Ba₈Sr₈Ti₁₅SnO₄₈ (100) (Imm2, orthorhombic) was studied in DFT (r2SCAN) (remark: perhaps lowered by a distortion), where its specific surface energy equals 1.5 J/m^2.
Within DFT (r2SCAN), CaPdSn (101) (Pnma, orthorhombic) is found to have a specific surface energy of 0.8 J/m^2.
Within r²SCAN+rVV10, Ag₃InI₆ (111) (C2, monoclinic) is found to have a specific surface energy of 0.2 J/m^2.
Within r²SCAN+rVV10, Y₃AlSe₆ (110) (Cmc2₁, orthorhombic) is found to have a specific surface energy of 0.7 J/m^2.
Within DFT (r2SCAN), CsPt (112̄0) (P6₃/mmc, hexagonal) is found to have a specific surface energy of 0.3 J/m^2.
Within DFT (r2SCAN), the (001) surface of BaPd2Se4 (P21/m) is found to have a specific surface energy of 0.6 J/m^2.
Within DFT (r2SCAN), TlAuO₂ (022̄1) (R3̄m, rhombohedral) is found to have a specific surface energy of 0.7 J/m^2.